r2SCAN+rVV10 run on CaBi2O4 [C2/m] finished: formation energy = -1.90 eV atom⁻¹
r2SCAN+rVV10 run on KNaS2O7 [P-1] finished: formation energy = -1.83 eV atom⁻¹